[PET-MAD-S 1.6+D3(BJ) (machine-learned potential)] tetragonal AlBN2 (P-4m2, no. 115), [100]–[001] shear strain: +3.6%: strain energy per atom = 7.247 meV per atom, shear stress = 8.034 GPa
[revPBE] Ga2TeSe, sheet, +3% biaxial strain in its plane (remark: doubtful): CBM depth below vacuum = 4.62 eV
[DFT (PBE)] GeSiO4 (C2221), -1% uniaxial strain along [001] (remark: doubtful): ⟨dNN⟩ = 1.655 Å
[revPBE] trigonal Na3Li3As2 (P3m1, no. 156): harmonic mean of the directional hole effective masses = 0.321 m_0
[DFT (r2SCAN)] rhombohedral Hf2Ta3C5 (R-3m, no. 166), (0001) plane strained biaxially by +1%: density of electronic states g(E) within roughly 0.2 eV on either side of the Fermi level = 0.252 states/eV per atom
[DFT (LDA)] orthorhombic Mg2CdZn2Te5 (Imm2, no. 44): calculated minimum direct band gap = 1.313 eV
[PBE+D3(BJ)] trigonal Bi3Te2Se (P3m1, no. 156), (0001) plane strained biaxially by -2.4%: strain energy per atom = 8.130 meV per atom, average of the two in-plane principal stresses (tension taken as positive) = -1.723 GPa
[DFT (PBE)] monoclinic Na6ZnGa2 (C2/m, no. 12): V/N = 27.0 Å3/atom
[SevenNet-0 (machine-learned potential)] orthorhombic Co3Cu4Al5 (Cmm2, no. 35): V/N = 13.3 Å3/atom
[DFT (r2SCAN)] silicon-II (remark: doubtful: it includes the strain energy of another functional's geometry): relative energy (diamond lattice taken as zero) = 429.4 meV per atom
[DFT (PBE)] cubic In2CuSn (Fm-3m, no. 225) (remark: without LO-TO splitting): highest Γ-point phonon frequency = 94 cm-1
[DFT (PBEsol)] GeSb2STe3, free-standing 2D crystal, +1.6% uniaxial strain along the shortest lattice vector, other dimensions fixed: ⟨dNN⟩ = 2.875 Å, thickness between the outermost atoms = 10.35 Å, shortest Ge–neighbor distance in the first coordination shell = 2.775 Å, longest center-to-vertex distance in the Ge coordination polyhedron = 2.790 Å
[PET-OMat-S (machine-learned potential)] trigonal Co2NiAl3 (P-3m1, no. 164): formation enthalpy = -0.60 eV per atom
[LAK] cubic Cs4CaPb3Br12 (Im-3m, no. 229): formation enthalpy = -1.84 eV per atom
[SCAN] Ta3NbC2 (P21/m): density of electronic states g(E) within roughly 0.4 eV on either side of the Fermi level = 0.283 states/eV per atom
[DFT (PBEsol)] monoclinic La2ScFeO6 (Pm, no. 6): ⟨dNN⟩ (Fe site, 5-fold coordination) = 1.961 Å
[DFT (r2SCAN)] orthorhombic Sr4ZrHf3O12 (Pmmm, no. 47), P = 2 GPa (remark: doubtful): harmonic mean of the directional hole effective masses = 1.244 m_0
[PET-OMAD-S+D3(BJ) (machine-learned potential)] trigonal Al2PSb (P3m1, no. 156), -1% [11-20] uniaxial strain (remark: without LO-TO splitting): highest Γ-point phonon frequency = 417 cm-1
[DFT (PBE)] Ti3Mn3Sn2 (P-6m2), +1% uniaxial strain along [0001] (remark: doubtful): lattice parameter along the a axis = 5.806 Å, unit cell dimension c = 4.541 Å, D_calc = 6.838 g cm⁻³, ⟨dNN⟩ = 2.789 Å, shortest Ti–neighbor distance in the first coordination shell = 2.748 Å, longest center-to-vertex distance in the Ti coordination polyhedron = 3.058 Å
[DFT (PBEsol)] Mg5Cd3S8 (P-4), +1% uniaxial strain along [100]: unit cell dimension c = 11.40 Å, D_calc = 3.178 g cm⁻³, ⟨dNN⟩ = 2.460 Å, shortest S–neighbor distance in the first coordination shell = 2.442 Å, longest center-to-vertex distance in the S coordination polyhedron = 2.529 Å, average transverse strain = -0.419 %
[MACE-MPA-0 (machine-learned potential)] RbCuO (I4/mmm), started as I4/mmm: formation enthalpy = -1.05 eV per atom
[DFT (PBEsol)] rhombohedral Pb2ZrTiO6 (PZT 50/50) (R3m, no. 160), -1% [0001] uniaxial strain: lattice parameter along the a axis = 5.720 Å, unit cell dimension c = 14.03 Å, D_calc = 8.140 g cm⁻³, ⟨dNN⟩ = 2.058 Å, shortest Pb–neighbor distance in the first coordination shell = 2.458 Å, longest center-to-vertex distance in the Pb coordination polyhedron = 2.496 Å
[LAK] tetragonal Sr2ScNbO6 (I4/m, no. 87) (remark: doubtful): harmonic mean of the directional hole effective masses = 2.111 m_0
[DFT (PBEsol)] tetragonal Al2AsSb (P-4m2, no. 115): min. optical phonon freq. at Γ (imag. as negative) = 74.00 cm-1
[DFT (r2SCAN)] orthorhombic IrPdNiSi6 (Imm2, no. 44): V/N = 14.6 Å3/atom
[DFT (r2SCAN)] rhombohedral Nb3MoO6 (R3, no. 146): formation enthalpy = -2.29 eV per atom
[PBE0] cubic Li3SrGaTe4 (P-43m, no. 215): calculated minimum direct band gap = 2.197 eV
[PET-OMat-S+D3(BJ) (machine-learned potential)] trigonal Zn2SSe (P3m1, no. 156): V/N = 21.0 Å3/atom
[DFT (PBE)] Ga3AlSb4 (Amm2), -1% uniaxial strain along [010]: V/N = 30.1 Å3/atom
[rVV10] hexagonal Ti3Co3GeSi2 (P-62m, no. 189): density of electronic states g(E) within roughly 0.2 eV on either side of the Fermi level = 0.782 states/eV per atom
[DFT (r2SCAN)] tetragonal K2NiZnF6 (P4/mmm, no. 123): highest spin magnetic moment among all atomic sites = 1.740 Bohr magnetons
[WC] 4H-silicon carbide, starting from the P63mc structure: formation enthalpy = -0.26 eV per atom; vs experiment: formation enthalpy -66.6 kJ/mol (4H)